At the DFT-PBEsol level, trigonal CSi3 in P3m1 shows a bulk modulus B of 108 GPa.